We ran r2SCAN on r2SCAN+rVV10 geometries on one CO molecule in hydrogenated amorphous silicon carbonitride (SiCN:H) with 21% H (modelled as Si46N32C26H28) (remark: not checked against measurements; the glass is a bond-switching model; for the intact gas, which may also react with the glass; may be too low, as a cell with no path isn't counted; in some cells the gas reacts beyond the saddle, or counted from a lower form of the glass) and found that its 3-cell median of the bottleneck energy on the easiest diffusion path through the glass, relative to the most stable site is 1.73 eV.
When one CO molecule in non-crystalline SiBCN with 8 atom % H (represented by Si₂₈B₂₄N₅₄C₈H₁₀) is calculated with PBE0-D3(BJ) on r2SCAN+rVV10 geometries (remark: not checked against measurements; the glass is a bond-switching model; for the intact gas, which may also react with the glass; may be too low, as a cell with no path isn't counted; in some cells counted from a lower form of the glass), the 4-cell median of the bottleneck energy on the easiest diffusion path through the glass, relative to the most stable site is 1.39 eV.
We ran r2SCAN on r2SCAN+rVV10 geometries on one NH3 molecule in amorphous BN with sp² bonding (at one cell's bottleneck, in a ring of 9 B and 9 N atoms, centred 2.48 Å from the nearest atom of the undisturbed glass, closest contact H to N 1.96 Å) (remark: not checked against measurements; the glass is a bond-switching model; for the intact gas, which may also react with the glass; the barrier is only a lower bound for its path; one of the path's saddles is unconfirmed, so the barrier may be too low; a lower path may be missing; counted from a lower form of the glass) and found that its migration energy E_m (deepest site to the peak of the lowest-barrier path across the glass) is 3.72 eV.
We ran r2SCAN+rVV10 on one NH3 molecule in a-SiN:H with 20 at.% H (Si₄₄N₆₂H₂₆ model) (remark: not checked against measurements; the glass is a bond-switching model; for the intact gas, which may also react with the glass; in some cells a lower path may be missing, or counted from a lower form of the glass) and found that its 5-cell median of the bottleneck energy on the easiest diffusion path through the glass, relative to the most stable site is 2.58 eV and its diffusion barrier including zero-point energy, from the lowest-energy site to the top of the easiest path through the glass (median over 5 cells) is 2.55 eV.
When one N2 molecule in amorphous Al2SiO5 (at one cell's bottleneck, in a ring of 3 Al, 3 Si and 6 O atoms, centred 1.95 Å from the nearest atom of the undisturbed glass, closest contact N to O 2.25 Å) is calculated with PBE0-D3(BJ) on r2SCAN+rVV10 geometries (remark: not checked against measurements; a learned potential made the glass; bonds of the glass change; counted from a lower form of the glass; the top is approximate, as no saddle converged), the migration energy E_m (deepest site to the peak of the lowest-barrier path across the glass) is 2.29 eV.